crystal, system, theory, remark, result
clean Mo(110), "inhibitor layer of CF3COOH (bound by CF3COOH → C2OF3* + O* + ½ H2), 1.54 nm² surface unit cell", RPBE//r²SCAN+rVV10, r2SCAN+rVV10 missed its lab check on layers' densities and losses; the first product reacted further, differential reaction energy per molecule between coverages of 0 and 0.7 nm⁻² -2.74 eV; differential reaction energy per molecule between coverages of 0.7 and 1.3 nm⁻² -2.75 eV; differential reaction energy per molecule between coverages of 1.3 and 2 nm⁻² -2.37 eV; differential reaction energy per molecule between coverages of 2 and 2.6 nm⁻² -1.75 eV; differential reaction energy per molecule between coverages of 2.6 and 3.3 nm⁻² -1.75 eV; differential reaction energy per molecule between coverages of 3.3 and 3.9 nm⁻² -0.66 eV
clean Co(0001), "inhibitor layer of butanethiol (bound by BuSH → C4H9S* + ½ H2), 1.47 nm² surface unit cell", r²SCAN+rVV10, this method missed its lab check on layers' densities and losses, differential reaction energy per molecule between coverages of 4.1 and 4.8 nm⁻² -1.99 eV; differential reaction energy per molecule between coverages of 4.8 and 5.4 nm⁻² -1.49 eV; differential reaction energy per molecule between coverages of 5.4 and 6.1 nm⁻² -1.87 eV; differential reaction energy per molecule between coverages of 6.1 and 6.8 nm⁻² 0.94 eV
pristine TiN(100), "ordered monolayer of the phosphonic acid C6H7O3P (R-PO(OH)2 → RPO3H* + ½ H2, R = phenyl)", BEEF-vdW on rev-vdW-DF2 geometries, "not checked against measurements; a small difference, which magnifies errors", "ΔE per added molecule (3.20 → 3.74 molecules/nm², ΔE < 0 favorable) -3.0 eV; ΔE per added molecule (3.74 → 4.48 molecules/nm², ΔE < 0 favorable) -1.2 eV"
clean Cu(111), "ordered monolayer of the phosphonic acid C2H7O3P (R-PO(OH)2 → RPO3H* + ½ H2, R = ethyl)", BEEF-vdW on rev-vdW-DF2 geometries, "not checked against measurements; a small difference, which magnifies errors", "ΔE per added molecule (3.64 → 4.55 molecules/nm², ΔE < 0 favorable) -1.3 eV; ΔE per added molecule (4.55 → 5.21 molecules/nm², ΔE < 0 favorable) 0.8 eV"
a-Al₂O₃ (7.2 OH/nm²), "inhibitor layer of dichlorodimethylsilane (bound by SiMe2Cl2 + H* → SiC2H6Cl* + HCl), 1.11 nm² surface unit cell", rev-vdW-DF2//r²SCAN+rVV10, r2SCAN+rVV10 missed its lab check on layers' densities and losses; one patch of a glass that a learned potential made; the slab has a lower form, differential reaction energy per molecule between coverages of 0 and 0.9 nm⁻² -0.65 eV; differential reaction energy per molecule between coverages of 0.9 and 1.8 nm⁻² -0.67 eV; differential reaction energy per molecule between coverages of 1.8 and 2.7 nm⁻² -0.35 eV; differential reaction energy per molecule between coverages of 2.7 and 3.6 nm⁻² 0.21 eV; differential reaction energy per molecule between coverages of 3.6 and 4.5 nm⁻² 2.33 eV
"methyl-terminated amorphous SiO₂ with residual OH (2.8 Si-CH₃ and 1.4 OH per nm²), a model of SiOCH", "inhibitor layer of tris(dimethylamino)(methyl)silane (bound by SiMe(NMe2)3 + H* → SiC5H15N2* + C2H7N), 1.45 nm² surface unit cell", ωB97M-V//r²SCAN+rVV10, r2SCAN+rVV10 missed its lab check on layers' densities and losses; another form might fill its gaps; one patch of a glass that a learned potential made; the slab may have a lower form, differential reaction energy per molecule between coverages of 0 and 0.7 nm⁻² -1.24 eV; differential reaction energy per molecule between coverages of 0.7 and 1.4 nm⁻² 0.10 eV
a-HfO₂ (6.7 OH/nm²), "inhibitor layer of benzaldehyde (bound by benzaldehyde → benzaldehyde*), 1.19 nm² surface unit cell", ωB97M-V//r²SCAN+rVV10, r2SCAN+rVV10 missed its lab check on layers' densities and losses; one more molecule would fit; one patch of a glass that a learned potential made; this layer may not form, differential reaction energy per molecule between coverages of 0 and 0.8 nm⁻² -1.45 eV; differential reaction energy per molecule between coverages of 0.8 and 1.7 nm⁻² -0.78 eV
a-TiO₂ (4.1 OH/nm²), "inhibitor layer of pyridine (bound by pyridine + H* → C5H6N*), 1.46 nm² surface unit cell", ωB97M-V//r²SCAN+rVV10, r2SCAN+rVV10 missed its lab check on layers' densities and losses; one patch of a glass that a learned potential made, differential reaction energy per molecule between coverages of 0 and 0.7 nm⁻² -1.45 eV
clean W(110), "inhibitor layer of ethanol (bound by EtOH → C2H5O* + ½ H2), 1.48 nm² surface unit cell", rev-vdW-DF2//r²SCAN+rVV10, r2SCAN+rVV10 missed its lab check on layers' densities and losses, differential reaction energy per molecule between coverages of 0 and 0.7 nm⁻² -1.68 eV; differential reaction energy per molecule between coverages of 0.7 and 1.3 nm⁻² -1.54 eV; differential reaction energy per molecule between coverages of 1.3 and 2.7 nm⁻² -1.56 eV; differential reaction energy per molecule between coverages of 2.7 and 3.4 nm⁻² -1.58 eV; differential reaction energy per molecule between coverages of 3.4 and 4.7 nm⁻² -1.36 eV; differential reaction energy per molecule between coverages of 4.7 and 5.4 nm⁻² -0.89 eV
clean Ru(0001), "inhibitor layer of 1,2,4-triazole (bound by triazole → C2H3N3*), 1.57 nm² surface unit cell", RPBE//r²SCAN+rVV10, r2SCAN+rVV10 missed its lab check on layers' densities and losses, differential reaction energy per molecule between coverages of 0 and 0.6 nm⁻² -1.77 eV; differential reaction energy per molecule between coverages of 0.6 and 1.3 nm⁻² -1.52 eV; differential reaction energy per molecule between coverages of 1.3 and 1.9 nm⁻² -1.28 eV; differential reaction energy per molecule between coverages of 1.9 and 2.5 nm⁻² -1.25 eV; differential reaction energy per molecule between coverages of 2.5 and 3.2 nm⁻² -1.32 eV; differential reaction energy per molecule between coverages of 3.2 and 3.8 nm⁻² -0.84 eV
clean Ta(110), "ordered monolayer of the phosphonic acid C12H27O3P (R-PO(OH)2 → RPO3* + H2, R = dodecyl)", BEEF-vdW on rev-vdW-DF2 geometries, "not checked against measurements; a small difference, which magnifies errors", "ΔE per added molecule (3.72 → 4.35 molecules/nm², ΔE < 0 favorable) -4.0 eV; ΔE per added molecule (4.35 → 5.21 molecules/nm², ΔE < 0 favorable) -0.7 eV"
pristine Cu₂O(111), "ordered monolayer of the thiol C2H6S (R-SH → RS* + H*, R = ethyl, H* on a surface anion)", BEEF-vdW on rev-vdW-DF2 geometries, "not checked against measurements; a non-stoichiometric surface may be more stable; a small difference, which magnifies errors; at one density or more, the molecules pull a cation off the surface, and may etch it; at one density or more, includes a rearrangement of the surface", "ΔE per added molecule (3.23 → 4.84 molecules/nm², ΔE < 0 favorable) -1.6 eV"
amorphous Si3N4 with 4.3 NH2 and 4.3 NH per nm², "inhibitor layer of 2,2,6,6-tetramethyl-3,5-heptanedione (enol) (bound by Hthd + NH2* → C11H19O2* + NH3), 1.16 nm² cell", r²SCAN+rVV10, this method missed its lab check on layers' densities and losses; one patch of a glass that a learned potential made; the slab has a lower form; this layer may not form, differential reaction energy per molecule between coverages of 0 and 0.9 nm⁻² -0.50 eV; differential reaction energy per molecule between coverages of 0.9 and 1.7 nm⁻² -0.44 eV; differential reaction energy per molecule between coverages of 1.7 and 2.6 nm⁻² 3.53 eV